Calculated properties

Calculations on ScSi2NbO8 (I-4m2, tetragonal) (at the lattice parameters of LuSi2NbO8) with GGA-PBEsol yield a calculated Eg^dir of 2.984 eV. With GGA-PBEsol, we obtain for ordered MnS0.5Se0.5 (C2/m, monoclinic) (uniaxially strained by +0.8% along [001]) a volume per atom of 17.2 Å^3/atom. With PBE+U, we obtain for the strontium gadolinium ruthenium oxide Sr2GdRuO6 (P21/c, monoclinic) a calculated gap between occupied and unoccupied bands at the sampled k-points (may overestimate the band gap, reported as 0 below 0.1 eV) of 0.51 eV. With PBEsol+D3(BJ), we obtain for beta-tetraphosphorus pentasulfide (+1.8% shear, axes [100] and [010]) (remark: doubtful) a hole effective mass (harmonic mean over directions) of 1.937 mₑ. With GGA-PBEsol, we obtain for Sr2ZnN2 (I4/mmm) a lowest zone-center optical phonon frequency (negative if imaginary) of 110.1 cm⁻¹. Calculations on lanthanum lutetium oxide (P3m1, trigonal) with GW (G0W0 from PBE) (remark: doubtful) yield a calculated Eg^dir of 5.460 eV. Experimentally, LaLuO3 (perovskite, Pnma) has an optical gap of 5.6 eV. Calculations on ordered WSnS0.5Se3.5 (P3m1, trigonal) with revPBE yield an average DOS within approximately ±0.4 eV of the Fermi level of 0.242 states/eV per atom. Calculations on ordered Si0.5Sn0.5 (C2/c, monoclinic) with GGA-PBEsol yield an average DOS within approximately ±0.2 eV of the Fermi level of 0.271 states/eV per atom.